With evGW0@r2SCAN, we obtain for Ir replacing P (site 1 of 5) in BeP2 in C2/c (site fraction 1/16) a calculated maximum gap around the Fermi energy of 1.309 eV and a calculated occupied-unoccupied gap of 1.309 eV.
With HISS, we obtain for Zn3Al3Ga2 in R-3m (remark: doubtful: it relaxed to a cell whose proportions differ from the given one's by over 8%) a bulk modulus B0 of 78 GPa.
With r2SCAN meta-GGA, we obtain for Ru replacing Ir in Hf2ZrIrN in Cmcm (site fraction 1/6) a unit-cell parameter a of 3.251 Å, a unit-cell edge length b of 11.49 Å, a unit cell dimension c of 8.835 Å, a mean dopant-site bond length (CN = 6) of 2.729 Å and a volumetric strain based on volume per atom of -0.193 %.
With SOGGA, we obtain for a neutral N interstitial in Hf4ZrC4N in R3m (40-atom cell, from the pure elements) (remark: doubtful: it includes the strain energy of another functional's geometry) a formation enthalpy of 1.90 eV.
With EAM (force field), we obtain for TaCo in Cmcm (remark: doubtful: it relaxed to a cell whose proportions differ from the given one's by over 8%) a volume per atom of 14.5 Å^3/atom.
With r2SCAN meta-GGA, we obtain for Cd substituting for Al in CaMgAl4 in F-43m (3.12% Cd) (remark: doubtful: the k-mesh, or the interpolation on it, may be too coarse) a mean dopant-site bond length (CN = 6) of 2.866 Å and a volumetric strain based on volume per atom of 0.516 %.
With PET-OMAD-S (machine-learned potential), we obtain for LuZn2 in Imma a formation energy from the elements of -0.36 eV per atom.
With HISS, we obtain for a (010)-oriented SrZrSe3 surface in Pnma (t_film = 3.9 Å) a calculated VBM–CBM gap of 2.84 eV.
Calculations on WRh in P4/mmm with GGA-PBEsol yield a volume per atom of 14.5 Å^3/atom.
Calculations on a (001)-oriented AgCuAu2Sn2 surface in Immm (t_film = 20.3 Å) with r2SCAN meta-GGA yield an average nearest-neighbour interatomic distance of 2.777 Å, a slab thickness between the outermost nuclei of 18.26 Å and a minimum distance between any two atoms of 2.713 Å.
With HSE06+D3, we obtain for a sheet of La2PbI2 in R-3m (1 layer) a calculated lowest direct bandgap of 0.836 eV.
Calculations on the (100) surface of ZrIrP in Pnma (6.5 Å film) with HSE06 hybrid DFT (remark: doubtful: it includes the strain energy of another functional's geometry) yield an E_surf of 2.52 J/m2.
With HSE06 hybrid DFT, we obtain for HfTi5In6 in Immm (remark: doubtful: it includes the strain energy of another functional's geometry) a formation energy from the elements of -0.23 eV per atom.
With r2SCAN+D3(BJ), we obtain for a neutral Sb-on-Bi antisite (site 3 of 3) in Sc2Bi3SbTe9 in P1 (30-atom cell) a calculated maximum gap around the Fermi energy of 1.053 eV and a calculated occupied-unoccupied gap of 1.053 eV.
With GGA-PBEsol, we obtain for Hf5CuZn4 in P4/mmm a volume per atom of 17.1 Å^3/atom.
Calculations on a neutral Ti antisite on the Ir site in TiIrP in Pnma (supercell size: 24 atoms) with HSEsol yield a density of states within about 0.4 eV of the Fermi energy of 0.335 states/eV per atom.